{"formula": "reduced-density amorphous InGaZnO4 (ρ = 4.75 g cm⁻³)", "case": "O atom (neighbours Ga at 1.83 Å (which has 4 O), Ga at 1.84 Å (4 O), Zn at 1.99 Å (4 O)), pristine, quenched model 1", "xc": "LAK ΔSCF on r²SCAN geometries", "remark": "not checked against measurements; a learned potential made the glass", "ΔBE(O 1s) relative to the O mean in the defect-free film [eV]": 0.54}
{"formula": "methylated amorphous SiO2 with 2.8 Si-CH3/nm² and 1.4 OH/nm² (model of SiOCH)", "case": "Ge2H6 adsorbed, cell footprint 1.45 nm²", "xc": "r²SCAN+rVV10", "remark": "not checked against measurements; one patch of a glass that a learned potential made; the slab may have a lower form", "molecular E_ads, negative for exothermic adsorption [eV]": -0.43}
{"formula": "reaction Mo((CH3)3CN)2(N(CH3)2)2* → Mo((CH3)3CN)(N(CH3)2)2* + (CH3)3CN* on Mo(110) precovered with 9.1 NH per nm²", "case": "1.75 nm² of surface per periodic cell", "xc": "optB88-vdW//rev-vdW-DF2", "remark": "the same calculation in rev-vdW-DF2 missed its lab check on clean surfaces' barriers; the layer rearranges into a higher form than its reference, and a lower one may exist", "transition-state energy relative to the gas-phase reactant [eV]": 0.24}
{"formula": "tricarbonyl(2,3-dimethylbutadiene)ruthenium adsorbed on Ru(0001), with a full layer of H in fcc hollows", "case": "non-dissociative adsorption, θ = 0.99 nm⁻²", "xc": "rev-vdW-DF2", "remark": "not checked against measurements", "adsorption energy E_ads (negative = exothermic) [eV]": -0.56}
{"formula": "gaseous HfCl4(OH2)⁺", "case": "doublet, cation of: aquatetrachlorohafnium", "xc": "ωB97X-D3(BJ)", "net Hirshfeld charge on the Hf atom [e]": 0.70, "algebraically smallest Hirshfeld charge of an individual chlorine atom [e]": -0.10, "maximum Hirshfeld partial charge among the Cl atoms [e]": 0.09, "Hirshfeld charge on the aqua ligand [e]": 0.35, "unpaired spin population on hafnium from Hirshfeld analysis": 0.01, "min. Hirshfeld spin on one Cl atom": 0.00}
{"formula": "substitutional Cl on the Si site at the Σ3 (112)[1-10] symmetric tilt grain boundary in CoSi2 (fluorite structure)", "case": "preferred segregation site, areal solute density 1/1.04 nm⁻²", "xc": "r2SCAN", "shortest Cl-Co distance from the solute [Å]": 2.23, "shortest Cl-Si distance from the solute [Å]": 2.63, "Bader charge of the chlorine solute [e]": -0.58, "V_Voronoi of the Cl solute [Å^3]": 17.3}
{"formula": "hydroxylated α-Al2O3(0001) surface with 15.3 bridging OH groups per nm²", "case": "O atom (in Cl3MoO; bonded to Mo) of the adsorbed product of the step O-H* + MoOCl4 → O-MoOCl3* + HCl, coverage 0.73 × 10¹⁴ cm⁻²", "xc": "r²SCAN ΔSCF on r²SCAN+rVV10 geometries", "remark": "not checked against measurements; the product may have lower forms", "initial-state contribution to the O 1s core-level shift relative to O bonded to Mo in gas-phase MoOCl4 [eV]": -2.89}
{"formula": "amorphous Si3N4 with surface densities of 4.3 NH2 and 4.3 NH per nm²", "case": "reaction [C2H3O2]* + Hf(NO3)4 → NO3* + [C2H3O2]Hf(NO3)3 at a full inhibitor layer of acetic acid (bound by AcOH + NH2* → C2H3O2* + NH3; 4.3 per nm²), cell footprint 1.16 nm²", "xc": "optB88-vdW//r²SCAN+rVV10", "remark": "not checked against measurements; its edge-sharing tetrahedra may be unusually reactive; one patch of a glass that a learned potential made; the slab has a lower form", "reaction energy between isolated reactants and isolated products [eV]": 0.95}
{"formula": "ion-pair production in the gas phase (e + SiH2(CF3) → SiH2⁺ + CF3⁻ + e)", "xc": "ωB97M-V//ωB97X-D3(BJ)", "remark": "not checked against measurements", "thermochemical threshold at 0 K [eV]": 9.77}
{"formula": "free-standing (110) slab of tetragonal (P42/nmc) HfO2 with 6 cation layers", "case": "indexed to lattice parameters 3.6, 3.6 and 5.2 Å, both faces N-substituted, each with 1 × (2 N for 3 O) per 26 Å² cell", "xc": "r²SCAN+rVV10", "remark": "not checked against measurements; it may have no barrier to the lower form; only metastable", "cation sublattice layer spacing L1–L2 (L1 at the surface, both faces averaged) [Å]": 2.454, "cation sublattice layer spacing L2–L3 (L1 at the surface, both faces averaged) [Å]": 2.532, "cation sublattice layer spacing L3–L4 (L1 at the surface, both faces averaged) [Å]": 2.503}
{"formula": "diamond cubic Si", "case": "germanium-vacancy complex (Ge(Si)–V(Si)), charge -1, spin 3/2, about C3v symmetry, nucleus: Si with 4 Si at 2.36 to 2.37 Å, 2.37 Å from the atom with the most spin, mean of 3 alike", "xc": "r²SCAN on HSE06 geometries", "remark": "the ground state is unsure; rough, as it's sensitive to the k-mesh; the isotropic part lacks core polarization", "isotropic part of the ²⁹Si hyperfine tensor [MHz]": -5.51, "²⁹Si dipolar hyperfine coupling T (A∥ = a_iso + 2T) [MHz]": -1.37}
{"formula": "the gas-phase dissociative ionization e⁻ + GeMe(OMe)2 → Ge(OMe)2⁺ (rearranged) + CH3 + 2 e⁻", "xc": "r²SCAN-D4//ωB97X-D3(BJ)", "remark": "not checked against measurements", "thermochemical threshold at 0 K [eV]": 9.78}
{"formula": "a polycrystalline fcc Ir interconnect line with a 0.5 nm nonconducting liner", "case": "trench twice as deep as wide, 295 K, diffuse walls, grains as long as the conductor is wide", "xc": "PBEsol+SOC + a Boltzmann-Landauer line model", "remark": "not checked against measurements; some of the line model's inputs missed their lab checks", "R/L at 8 nm trench width [Ω/μm]": 1640, "R/L at 10 nm trench width [Ω/μm]": 848, "R/L at 15 nm trench width [Ω/μm]": 273, "R/L at 20 nm trench width [Ω/μm]": 128, "R/L at 50 nm trench width [Ω/μm]": 13.7}
{"formula": "baddeleyite (ZrO2)", "case": "molybdenum replacing zirconium (Mo(Zr)), μ_tot(q = +2) = 0 μB, μ_tot(q = +1) = 1 μB", "xc": "r²SCAN + one-dimensional multiphonon theory with HSE06 coupling", "remark": "the host also self-traps holes; other routes probably dominate; depends on where the coupling is taken; such values missed their lab check badly, and real capture can be far faster", "direct multiphonon hole capture cross-section at room temperature, charge state +1 [cm²]": 1.8e-21}
{"formula": "Cl-adsorbed AlN(10-10) (θ = 4.3 Cl/nm², initially adsorbate-free surface)", "case": "removal of one surface atom as AlCl3(g), simulation cell with a 0.93 nm² cross-section parallel to the surface", "xc": "r²SCAN+rVV10", "remark": "not checked against measurements; a rebuilt layer, which a real surface needn't reach; an upper bound", "ΔE_removal at the most favorable site found, with any ligands drawn from the surface [eV]": 7.30}
{"formula": "wurtzite AlN alloyed with Y at 16.7% of the cation sites", "case": "biaxially strained (+1%) (0001) film, single Al40Y8N48 SQS, coherent polarization reversal through the layered hexagonal phase", "xc": "HSE06 on r²SCAN+rVV10 geometries", "remark": "not checked against measurements", "polarization switching barrier [meV per formula unit]": 328.8}